First-principles data

GFN1-xTB (tight binding) predicts that orthorhombic Ga₄InP₅ (Imm2, No. 44) (uniaxial strain ε = +3% along [100]) has an E_strain of 5.944 meV atom⁻¹ and a uniaxial stress σ (positive in tension) of 2.738 GPa. PBEsol gives rhombohedral TiHfO₂ (R-3m, No. 166) (pressure: 15 GPa) an a-axis length of 2.837 Å, a unit cell dimension c of 16.99 Å, a density of 10.87 g/cc, an average nearest-neighbor distance of 2.134 Å, a minimum first-shell distance around Ti of 2.101 Å and a longest Ti–X distance (X = first-shell neighbor) of 2.101 Å.